compound	symmetry	functional	calculated lowest direct bandgap [eV]
CdZnSiO4	Pmma, orthorhombic	HSEsol	2.587